DFT results

Within MS2, SrPd2Sn2 (P4/nmm) is found to have an electronic density of states near the Fermi level (within about 0.2 eV) of 0.480 states/eV per atom.